Calculated properties

V_O + 2 H near the a-HfO$_{2}$/a-SiO$_{2}$ interface, depth in a-SiO$_{2}$ = 1.5 Å, relative to interface 1 / r2SCAN (remark: one site in one model; a metastable level in HSE06; the same calculation in HSE06 missed its lab check) / (+2/+1) charge transition level above the a-HfO$_{2}$ VBM: 3.44 eV
O_i near the a-HfO$_{2}$/a-Al$_{2}$O$_{3}$ interface, 0.9 Å deep in the amorphous Al$_{2}$O$_{3}$ measured from interface #2, number of bonds: 2 to O for charge +2 e, 2 to Al and 2 to Hf for charge -2 e / HISS (remark: one site in one model; a metastable level in HSE06; includes a wider rearrangement of the stack; the defect moves or rebonds away from this site; not converged with the cell's size; the same calculation in HSE06 missed its lab check) / (0/-1) charge transition level above the a-HfO$_{2}$ VBM: 2.51 eV / (-1/-2) charge transition level above the a-HfO$_{2}$ VBM: 1.80 eV